Q: What does a fit to the RPA's screening (on r2SCAN's bands) give for the indium sulfide In₄S₅ in C2/m, no. 12?
A: The reciprocal screening length is 1.22 Å⁻¹.

Task: estimate the r2SCAN+rVV10 result for the iridium tin antimonide Ir₂SnSb in Pmc2₁, no. 26.
Answer: ΔHf -0.27 eV per atom

Q: What does r²SCAN give for a (101)-oriented surface of Au₂GeO₃ in P2₁2₁2₁, no. 19?
A: The surface formation energy is 0.59 J/m².

Task: estimate the r²SCAN result for Cs2NaInF6 in Fm-3m.
Answer: magnetic moment per atom 0.00 μ_B/atom

Q: What does r²SCAN give for La₃₂SiN₃₁ in Pm3̄m, no. 221?
A: The ΔHf is -1.46 eV per atom.

Task: estimate the r2SCAN+U result for a (101̄2)-oriented surface of Na₂BaMnV₂O₈ in P3̄, no. 147.
Answer: surface formation energy 0.64 J/m²

Task: estimate the r²SCAN result for Ba₂SiS₄ in Pnma, no. 62.
Answer: calculated band gap Eg 3.54 eV

Q: What does the study of doping limits (r2SCAN, against HSE06's band edges) give for the barium tungsten oxide Ba₇W₄O₁₉ in C2/m, no. 12?
A: The n-type pinning energy below the CBM is 0.01 eV and the p-type doping limit above the VBM is 1.44 eV.

Q: What does r²SCAN give for the (211) surface of Nb6GaSn in Pm-3?
A: The work function φ is 3.91 eV.

Q: What does r²SCAN give for Ti5Si4 in P41212?
A: The V/N is 15.1 Å³/atom.

Task: estimate the r²SCAN result for the zinc hafnium oxide ZnHfO₃ in R3c, no. 161.
Answer: ΔHf -2.88 eV per atom

Task: estimate the r²SCAN result for Fe13Co3 in P4/mmm.
Answer: calculated band gap Eg 0.00 eV

Q: What does RPBE give for the (20-3) surface of Lu5Pd4Si6 in C2/m (slab: large)?
A: The C adsorption energy (RPBE) is 1.25 eV.

Q: What does r²SCAN give for the ruthenium zinc phosphide Ru₄ZnP₂ in Pnma, no. 62?
A: The V/N is 13.3 Å³/atom.

Q: What does r2SCAN+rVV10 give for the (031) surface of TaV3C2 in Imma?
A: The work function φ is 4.31 eV.

Task: estimate the r2SCAN+U result for MgTi(PO₄)₂ in Pmc2₁, no. 26.
Answer: V/N 11.5 Å³/atom

Q: What does r²SCAN give for a neutral vacant W site in scheelite-type NaNdW₂O₈ in I4̄, no. 82 (remark: 4f moments left out)?
A: The vacancy-induced change in total magnetic moment is 2 μB.

Q: What does r2SCAN+rVV10 give for a neutral Ag vacancy in Ag2GeTeS2 in Cmc21?
A: The vacancy-induced change in total magnetic moment is 0.00 μB.

Task: estimate the the study of a defect (r2SCAN, against HSE06's band edges) result for a Fe substitutional on In in stannite-type CuZn₂InS₄.
Answer: mid-gap defect formation energy in the most favourable chemical-potential limit 0.39 eV

Task: estimate the r²SCAN result for Heusler Co₂ZrSn in Fm3̄m, no. 225.
Answer: shear modulus G 88 GPa and Young's modulus 222 GPa

Q: What does r2SCANh give for Bi₂₃Ge₂SbO₄₀ in P1, no. 1?
A: The calculated band gap Eg is 3.53 eV.

Q: What does r2SCAN+rVV10 give for the magnesium hafnium nitride Mg₂HfN₂ in P3̄m1, no. 164?
A: The shear modulus G is 71 GPa and the Young's modulus is 180 GPa.

Task: estimate the r²SCAN result for the (21-30) surface of CaPd2Al3 in P6/mmm.
Answer: surface formation energy 1.31 J/m²

Task: estimate the HSE06+D3 result for TiTe₇S₁₆ in C2, no. 5 (spin polarisation off).
Answer: calculated band gap Eg 1.65 eV

Task: estimate the r²SCAN result for a (110)-oriented surface of Ni (spin polarisation off).
Answer: surface formation energy 2.71 J/m²
In experiments on Ni (Fm-3m), the mean surface energy is 2.28 J/m².

Task: estimate the r²SCAN result for Ce2Cu2Zn in C2/m.
Answer: ΔHf -0.18 eV per atom

Q: What does r²SCAN give for InAsO₃ in Pnma, no. 62?
A: The V/N is 12.5 Å³/atom.

Q: What does r2SCAN+rVV10 give for the hafnium molybdenum oxide Hf₂MoO₆ in P2₁/c, no. 14?
A: The incompressibility is 246 GPa.

Q: What does r2SCAN+rVV10 give for a (110)-oriented surface of mercury zinc selenide HgZn₃Se₄ in Pmn2₁, no. 31?
A: The surface formation energy is 0.43 J/m².

Task: estimate the r2SCAN+rVV10 result for CuSbS₃ in P2₁/c, no. 14.
Answer: V/N 23.0 Å³/atom

Q: What does r²SCAN give for SrNiAl4 in Pmma?
A: The V/N is 19.0 Å³/atom.

Q: What does r²SCAN give for ScHf5Si4 in P4/m?
A: The incompressibility is 141 GPa.